Computed values

HfP₂S₆ (space group Fdd2) / PBEsol / density 2.937 g/cm³ / mean distance to the nearest neighbour 2.088 Å / lattice constant a 7.892 Å / lattice constant b 11.48 Å / lattice constant c 21.60 Å / mean distance from the Hf site to its 6 nearest neighbours 2.538 Å
SrBaHf₂O₆ (space group P4/mmm), uniaxial strain ε = -1% along [110] / PET-OMAD-S (machine-learned potential) / energy relative to the unstrained cell 1.028 meV/atom / uniaxial stress, positive in tension -2.364 GPa